| crystal | space group | case | theory | result |
|---|---|---|---|---|
| Ag2Ta4O11 | C2/c | - | r2SCAN | shear modulus 70 GPa; Young's modulus 186 GPa |
| Ba5V5O14 | P-3m1 | (201) surface | r2SCAN+U | adsorption energy of H on an anion -0.22 eV |
| Cs11Sb3O13 | No. 6 | - | HSE06 | theoretical least direct gap 1.96 eV |
| NdZnAsO | No. 166 | - | r2SCAN | formation energy -2.0 eV per atom |
| Gd2MgZrO6 | No. 14 | - | r2SCANh | largest atomic moment 6.87 μB; magnetisation 0.00 T; lead of parallel spins over the best other order -1 meV per magnetic atom |
| CoHfN2 | P3m1 | - | r2SCAN | net magnetic moment 0.0 μB per atom |
| CoNi23Ga12Sb12 | C2/m | - | r2SCAN+rVV10 | formation energy -0.3 eV per atom |
| NbReO6 | P-1 | - | HSE06 | theoretical band gap 2.4 eV |